* tetragonal (P42/nmc) ZrO2 co-doped with 3.12 at.% Si and 3.12 at.% Ti (cation basis), zero external stress, random alloy modelled by one Zr30SiTiO64 SQS: r2SCAN+rVV10 effective coordination of Si atoms 4.0, average first-shell bond length of Si 1.673 Å, effective coordination of Zr atoms 6.5, average first-shell bond length of Zr 2.142 Å, effective coordination of Ti atoms 4.7, average first-shell bond length of Ti 1.923 Å